{"formula": "InCuFe2Se4", "sg": "I-42m", "xc": "r2SCAN+rVV10", "largest atomic spin magnetic moment [μ_B]": 3.336}
{"formula": "MoTa3Si2", "sg": "Fmm2", "case": "(110)-oriented surface, 4.3 Å thick film", "xc": "HSE12s+SOC", "DOS near E_F (about ±0.2 eV) [states/eV per atom]": 0.515}